HSE06 predicts that Tl3Co(NO2)6 (#202) has a theoretical direct band gap of 2.82 eV and a theoretical band gap including spin-orbit coupling of 2.36 eV.
r2SCAN gives the Sc-Ti-Sn compound ScTiSn (#139) a bulk elastic modulus of 85 GPa.
HSE06 predicts that CaMgTi2O6 (calcium magnesium titanium oxide) (#26) has a theoretical direct band gap of 4.17 eV.
r2SCAN gives HfSe3 (P21/m) a r2SCAN-calculated ε_inf of 9.27.
HSE06 with spin-orbit coupling where it matters, averaged at 300 K, over all directions gives Cu2MgSnTe4 (copper magnesium tin telluride) (#121) (carriers: holes) an average hole effective mass (HSE06) of 0.47 mₑ.
HSE06, as a correction to r2SCAN+rVV10 predicts that a (11-20) slab of MgZrO3 (magnesium zirconium oxide) (#161) has a HSE06 ionization potential of the most stable surface of 8.20 eV and an electron affinity (EA) from the HSE06 hybrid functional of 1.75 eV.
r2SCAN gives a (105) slab of PrCo2Ge2 (praseodymium cobalt germanide) (#139) (no spin) a surface energy σ of 1.4 J/m².
r2SCAN gives L10 NiCu (#123) a magnetic moment per atom of 0.2 Bohr magnetons per atom.
r2SCAN+rVV10 predicts that AlNbCl8 (aluminum niobium chloride) (#63) has a lattice energy of 105.0 kJ mol⁻¹ and a non-dispersion-corrected lattice energy of 34.2 kJ mol⁻¹.
r2SCANh gives Ti15MoS32 (titanium molybdenum sulfide) (#166) (no spin) a formation energy per atom of -1.5 eV per atom.
PBEsol gives Ba2PdGe3 (barium palladium germanide) (#69) a G-modulus of 30 GPa and a Young's modulus of elasticity of 76 GPa.
r2SCAN predicts that MgTi3N4 (magnesium titanium nitride) (#139) has a mean atomic volume of 9 Å3/atom.
a hydrogen-like model (on r2SCAN's band mass) predicts that Ga on Cd's site in Cd3BeS4 (I-42m) (remark: a hydrogen-like estimate) has a donor energy level below the bottom of the conduction band of 0.04 eV and a depth of the deepest CTL from the closest band edge of 0.04 eV.
the study of a defect (r2SCAN+rVV10, against HSE06's band edges) gives an Al atom occupying a Pt lattice site in alpha-PtO2 (#164) a defect formation energy E_f (EF at midgap, most favorable chemical potentials) of 0.78 eV.
HSE06 predicts that KBi5Nb4O18 (Cm) has a theoretical direct band gap of 4.05 eV.
r2SCAN+rVV10 gives FeIrSb4C6O6F26 (#1) a mean atomic volume of 15 Å3/atom.
G0W0@r2SCAN, before the exciton predicts that Ba5SrO6 (barium strontium oxide) (#12) has a theoretical Eg (G0W0, no excitonic correction) of 4.01 eV.
r2SCAN+rVV10 predicts that a (100) slab of As2TeSe2 (#12) has a surface energy σ of 0.2 J/m².
r2SCAN+rVV10 gives a (100) slab of BaSrZnWO6 (#216) (remark: about 1.1 eV more on a face of like energy; the crystal distorts in a learned potential) a semilocal ionization energy of 4.42 eV and an electron affinity (semilocal DFT) of 1.08 eV.
r2SCAN+rVV10 gives a (001) slab of Ba2HfS4 (barium hafnium sulfide) (#139) an electron affinity (semilocal DFT) of 3.47 eV and a semilocal ionization energy of 4.61 eV.
r2SCAN gives La5Ge3 (lanthanum germanide) (#193) a crystal density of 6.17 g cm⁻³, an energy above the lowest-energy combination of other phases of 39 meV/atom, a cohesive energy of the solid of 4.72 eV per atom and a Fermi-level density of states of 0.68 per eV per atom.
PBEsol predicts that a (21-30) slab of kotulskite (PdTe) (#194) has a work function of 4.8 eV.
evGW0 from r2SCAN predicts that Sr3Al3N5 (strontium aluminum nitride) (#2) has an evGW0 direct band gap of 4.10 eV.
r2SCAN predicts that a (11-24) slab of Ca3SbBO3 (#194) has a surface energy σ of 0.9 J/m².